## titanium trialuminide [I4/mmm], defect pair of the oxygen interstitial and a missing aluminum atom, vacancy on the 4d Al site, in a hole beside the vacant site, D022 structure
PBEsol results
remark: not checked against measurements
E_f − E_f,min for O sites, Al-rich limit bounded by zero native defect formation energy: 2.14 eV
E_f − E_f,min for O sites, Ti-rich limit bounded by zero native defect formation energy: 1.16 eV
ΔE_f relative to the most stable O site (midpoint chemical potentials): 1.48 eV

## zirconium trialuminide [I4/mmm], defect pair of the oxygen interstitial and a missing zirconium atom, D0_23 structure
PBEsol results
remark: not checked against measurements
E_f − E_f,min for O sites, Al-rich limit bounded by zero native defect formation energy: 0.00 eV
E_f − E_f,min for O sites, Zr-rich limit bounded by zero native defect formation energy: 1.98 eV
ΔE_f relative to the most stable O site (midpoint chemical potentials): 0.68 eV